* CoPtNi₂Si₄ (Pm, monoclinic): optB88-vdW density of states N(E) averaged over approximately E_F ± 0.2 eV 0.279 states/eV per atom
* LaSrBi (Imm2, orthorhombic): PBEsol heat of formation -0.7 eV atom⁻¹
* ordered GaSe₀.₅S₀.₅, two-dimensional (2D) nanosheet, in-plane strain: -1%, biaxial: PBEsol computed E_g 2.3 eV
* ordered Ge₀.₂Si₀.₈C (Cm, monoclinic), under an applied pressure of 8 GPa: GFN1-xTB (tight binding) electron effective mass 0.41 m₀
* ordered MgS₀.₈Se₀.₂ (I-4m2, tetragonal): HSE06 computed smallest valence-to-conduction band gap at the same k-point 4.115 eV
* Ba₂TiMnO₆ (Fm-3m, cubic): PBEsol (remark: not the ground state) computed E_g 0.9 eV
* BiNbO4 (Pnna): PBEsol largest Bi–ligand distance in the first coordination shell 2.313 Å
* SrGa₂Se₄ (Cccm, orthorhombic), biaxially strained by -1.2% in the (010) plane: r2SCAN computed smallest valence-to-conduction band gap at the same k-point 2.270 eV
* Hf₂NbCN₂ (I4mm, tetragonal), fixed Hf₂ZrCN₂ cell: LDA density of states N(E) averaged over approximately E_F ± 0.2 eV 0.306 states/eV per atom
* SrLuAl₄Ge₄ (P2/m, monoclinic), biaxially strained by +0.8% in the (001) plane: PET-MAD-S 1.6 (machine-learned potential) E_strain 1.101 meV per atom, ⟨σ_∥⟩ (tension positive) 1.016 GPa
* PbAlAsSe (P4/mmm, tetragonal): r2SCAN density of states N(E) averaged over approximately E_F ± 0.2 eV 0.212 states/eV per atom, mean Fermi velocity ⟨v_F⟩ 10.72 10⁵ m/s
* WMo3Te8 (Pmm2), +2% uniaxial strain along [001]: rev-vdW-DF2 (remark: doubtful) directionally averaged hole effective mass (harmonic mean) 1.401 m₀
* SbNb₂AsO₁₀ (Pm, monoclinic), biaxially strained by +2.4% in the (001) plane: r2SCAN cell parameter a 3.946 Å, b 3.818 Å, lattice parameter c 12.50 Å, mass density 4.785 g/cm³, mean nearest-neighbour (NN) spacing 1.878 Å, min. As–1NN distance 1.714 Å
* ordered CdTe₀.₂₅Se₀.₇₅ (P-43m, cubic): PBEsol V/N 30 Å3/atom
* Pd₃In₅Al (P3m1, trigonal): PW91 (remark: doubtful: it includes the strain energy of another functional's geometry) heat of formation -0.4 eV atom⁻¹
* CaNi₅ (P6/mmm, hexagonal): LDA (remark: doubtful) V/N 13 Å3/atom